First-principles data

IrCo₅ [P6̄2m, no. 189]
functional: PBEsol+SOC
net magnetic moment: 1.4 μB/atom

Co₈Ru [I4/mmm, no. 139]
functional: r²SCAN+rVV10
net magnetic moment: 1.8 μB/atom

MgCo₄Zn₃ [P4/mmm, no. 123]
functional: optB86b-vdW
net magnetic moment: 0.6 μB/atom

FeCo₉Pt₂ [P3m1, no. 156]
functional: LDA
net magnetic moment: 1.4 μB/atom